When the (010) surface of MgNiIn (space group Pnma) (10.7 Å film) is calculated with HSE06 (remark: doubtful: it includes the strain energy of another functional's geometry), the surface energy γ is 1.00 J/m^2.
We ran r2SCAN on the (110) face of IrNiSi (iridium nickel silicide) (space group F-43m, no. 216) (11.5 Å thick film) and found that its surface energy γ is 2.24 J/m^2.
When the (100) face of strontium zincate (SrZnO2) (space group Pnma, no. 62) (5.8 Å thick film) is calculated with r2SCAN (remark: doubtful: the cells may differ in a second way, such as a distortion that only some of them made, so their differences needn't come from the stated change), the surface energy γ is 1.12 J/m^2.
We ran r2SCAN on the (11-20) face of Hf4GaSnN2 (hafnium gallium tin nitride) (space group P-6m2, no. 187) (8.0 Å thick film) and found that its surface energy γ is 1.74 J/m^2.
We ran r2SCAN on the (001) face of dibismuth tetroxide (BiO2) (space group C2/c, no. 15) (14.6 Å thick film) and found that its surface energy γ is 1.28 J/m^2.
When the (001) intermetallic Ti2NbIn surface (space group Cmcm, no. 63) (4.7 Å thick film) is calculated with AM05 (remark: doubtful: it includes the strain energy of another functional's geometry), the surface energy γ is 1.87 J/m^2.
We ran r2SCAN on the (11-20) VMoMnFeAl surface (space group R3m, no. 160) (6.1 Å thick film) and found that its surface energy γ is 2.88 J/m^2.
When the (101) intermetallic Y5NiAu4 surface (space group P4/mmm, no. 123) (10.3 Å thick film) is calculated with PBEsol, the surface energy γ is 1.32 J/m^2.